{"compound": "BiBr5ClLi2Rb", "space_group": "P1, triclinic", "method": "DFT-LDA", "remark": "doubtful: it includes the strain energy of another functional's geometry", "mixing energy relative to RbLi2BiCl6 and RbLi2BiBr6 in the R-3 structure [meV per atom]": 0.027}